When Ta$_{2}$NbSe$_{12}$I (No. 114) is calculated with DFT (PBEsol) (remark: doubtful: the cells may differ in a second way, such as a distortion that only some of them made, so their differences needn't come from the stated change), the mixing energy relative to Nb$_{3}$Se$_{12}$I and Ta$_{3}$Se$_{12}$I in the P4/mnc structure is -4.61 meV/atom.